Computed values

We ran SevenNet-0 (machine-learned potential) on tetragonal Ca₂ZrRuO₆ (I4/m) and found that its highest Gamma-point phonon wavenumber of the calculated cell is 759.5 cm^-1.
We ran LDA on CuAu-ordered GaAlAs2 (P-4m2) and found that its highest Gamma-point phonon wavenumber of the calculated cell is 376.3 cm^-1.
We ran PBE on cubic ordered HgTe₀.₂₅Se₀.₇₅ (P-43m) and found that its highest Gamma-point phonon wavenumber of the calculated cell is 147.9 cm^-1 and its enthalpy of mixing ΔH_mix from the F-43m end members HgTe and HgSe is 7.810 meV per atom.
We ran rigid-ion Morse (force field) on orthorhombic ordered Sn₀.₅Si₀.₅O₂ (F222) and found that its highest Gamma-point phonon wavenumber of the calculated cell is 1047 cm^-1.
When orthorhombic ordered Hf₀.₅Zr₀.₅SnO₄ (Pmm2) is calculated with MACE-MPA-0 (machine-learned potential), the highest Gamma-point phonon wavenumber of the calculated cell is 868.7 cm^-1.
When orthorhombic ordered GeZr₀.₅Ti₀.₅O₄ (C222) is calculated with PBEsol, the highest Gamma-point phonon wavenumber of the calculated cell is 821.8 cm^-1.
We ran SevenNet-l3i5 (machine-learned potential) on orthorhombic ordered Sn₀.₅Ge₀.₅O₂ (Cmmm) and found that its highest Gamma-point phonon wavenumber of the calculated cell is 751.0 cm^-1.
We ran PBEsol on Zn2TeSe (P-4m2) and found that its highest Gamma-point phonon wavenumber of the calculated cell is 195.8 cm^-1 and its enthalpy of mixing ΔH_mix from the F-43m end members ZnTe and ZnSe is 22.85 meV per atom.